HSE06 on r2SCAN geometries gives an O atom (bonded to 2 In, 1 Ga and 1 Zn; 3.31 Å from the defect) at an O vacancy holding two H (charge 0; as two H on metals; the missing O was bonded to 1 In, 1 Ga and 1 Zn; nearest metals Ga at 1.8 Å, Zn at 2.2 Å, In at 2.3 Å, Zn at 2.8 Å and Ga at 3.6 Å) in am-InGaZnO₄ (remark: such values missed their lab check; a learned potential made the glass; includes a lasting rearrangement of the glass) a quadrupole coupling C_Q of ¹⁷O of 3.31 MHz.